At the RPBE//rev-vdW-DF2 level, the reaction HfBr$_{4}$(g) + SiCl$_{4}$(g) + 4 H$_{2}$(g) → HfSi(s) + 4 HBr(g) + 4 HCl(g) (remark: this method missed its lab check, putting depositions too far uphill) shows an electronic reaction energy ΔE$_{r}$ of 6.69 eV, a ΔG$_{rxn}$ (200 °C, each gas at 1 bar) of 5.19 eV, a ΔG$_{rxn}$ (300 °C, each gas at 1 bar) of 4.89 eV and a ΔG$_{rxn}$ (400 °C, each gas at 1 bar) of 4.59 eV.
According to r2SCAN+rVV10, the ligand transfer O* + PCl3 → O-PCl2* + Cl*, which hands Cl to a top Al atom (originally bonded to 3 O) on pristine α-Al$_{2}$O$_{3}$(0001) (A = 1.37 nm² per surface cell) (remark: not checked against measurements) has a minimum ΔE$_{rxn}$ over the sites sampled (separated reactants → product) of -1.99 eV.
According to LAK on r2SCAN geometries, a Zn atom (bonded to 3 O; to 4 O without the defect; 2.02 Å from the defect) at an O vacancy holding one H (charge -1; as H on metal; the missing O was bonded to 3 In and 1 Zn; nearest metals Zn at 1.8 Å, In at 1.9 Å, Zn at 2.0 Å, In at 2.8 Å and In at 3.7 Å) in non-crystalline In-Zn oxide of metal composition In:Zn = 1:3 (remark: such values missed their lab check; a learned potential made the glass; it may ionize in a larger cell; metals trap two of the electrons, and in HSE06 such forms are almost never as stable as charge +1; includes a lasting rearrangement of the glass) has a zinc-67 quadrupolar coupling C_Q of 20.4 MHz.
At the r2SCAN molecular dynamics level, the recoil ejection of Hf from the surface of initially bare amorphous HfO$_{2}$ surface modified by 2.5 added HCl per nm² (0 K, 1.19 nm² cell, one trajectory: Hf kicked outward along the normal with 19.06 eV, 5 Hf-O and 2 Hf-Cl bonds to the surface, 1.56 Å below the topmost atom) (remark: may be off, as the trajectory didn't conserve energy well; a learned potential made the glass) shows a ΔE$_{pot}$ at 131.8 fs of 12.18 eV, a ΔE$_{pot}$ at 185.8 fs of 12.57 eV, a ΔE$_{pot}$ at 230.8 fs of 13.69 eV, a ΔE$_{pot}$ at 263.33 fs of 14.23 eV and a ΔE$_{pot}$ at 305.67 fs of 13.15 eV.
At the RPBE//rev-vdW-DF2 level, cyclo[CH$_{2}$CH$_{2}$CH$_{2}$CH$_{2}$CH$_{2}$]* → cyclo[CH$_{2}$CH$_{2}$CH$_{2}$CH$_{2}$CH]* + H* on Co/Si-terminated CoSi$_{2}$(110) (remark: the reactant is unbound in this method, so this means little) shows a forward barrier E$_{a}$,fwd, referenced to the adsorbed reactant of 1.20 eV.
At the HSE06 level, a B substitutional on C (BC) in zinc-blende carborundum (overall spin moment 2 μB when the defect charge is +1, 1 μB when it is 0) shows a (0/+) charge transition level above the VBM of 0.17 eV and a donor ionization energy (0/+) of 2.06 eV.
According to PBEsol, a single Cr adatom on bare InP(110) (remark: the same calculation in r2SCAN+rVV10 missed its lab check on metal adatoms; the adatom is metastable, as it's lower once it enters or rearranges the surface; it lies within the top layers, so is no ordinary adatom) has an E$_{b}$ of the adatom relative to the free atom (negative = bound) of -2.671 eV.
According to TASK, a near-interface V_Ge at SiO$_{2}$/relaxed Si$_{0.25}$Ge$_{0.75}$(001) (z = 3.3 Å into Si$_{0.25}$Ge$_{0.75}$, with z = 0 at interface 2, site surrounded by 3 Ge and 1 Si nearest neighbours) (remark: one site in one model; a nearby site is lower; a lower state of another sort isn't counted; the same calculation in HSE06 missed its lab check) has an effective electron correlation energy, U_eff, of the defect in charge state 0 of 0.38 eV, an effective electron correlation energy, U_eff, of the defect in charge state -1 of 0.63 eV and an effective electron correlation energy, U_eff, of the defect in charge state -2 of 0.49 eV.
According to PBEsol on rescaled r2SCAN geometries, an unsupported 1.09-nm-thick nanosheet with (110) faces, made of TaN (tantalum(III) nitride) (space group Fm$\bar{3}$m, cubic) (number of atomic layers N = 7) has a density of states at the Fermi level of 0.488 states/(eV atom).
According to r2SCAN ΔSCF on HSE06 geometries, a C atom (bonded to 1 H at 1.09 Å, 1 C at 1.68 Å and 2 Si at 1.86 Å; 0.5 Å from the defect's centre; 0.1 Å into the amorphous SiO2 from the interface at the Si face (0001) of 4H-SiC) at a C dangling bond (backed by three Si, a C adatom over a second-layer C) with added H (charge +2; 0.5 Å into the amorphous SiO2 from the interface at the Si face (0001) of 4H-SiC) in a stack of SiO2 on the polar faces of 4H-SiC (model 2) (remark: atoms' shifts narrowly missed their lab check; one small model of the interface; the defect has rebonded away from its first site; includes this model's interface dipole) has a C 1s CLS vs. the mean BE inside defect-free 4H-SiC of 2.75 eV.
According to r²SCAN, the B-N pair (B$_{Ga}$–N$_{i}$) in wurtzite gallium mononitride (charge 0, Cs symmetry, local vibrational mode: the 4th highest of 10) (remark: may lie within the host's longitudinal optical band) has a harmonic vibrational frequency shift on substituting ¹⁰B for the defect's ¹¹B of 9.2 cm-1 and a harmonic wavenumber shift Δν for ¹⁵N-for-¹⁴N substitution at one nitrogen atom 1.66 Å from the defect's boron of -13.6 cm-1.
According to RPBE on r2SCAN geometries, interstitial La in amorphous W$_{4}$N (atom relaxed after insertion at the largest voids, unweighted mean over sites) (remark: the same calculation in r2SCAN missed its lab check; a learned potential made the glass; other atoms move most in some hops; single hops understate the barrier to diffusion) has a lowest barrier for a single hop of 2.74 eV and an E$_{sol}$ at the TS of the minimum-barrier hop (vs. bulk La) of 5.36 eV.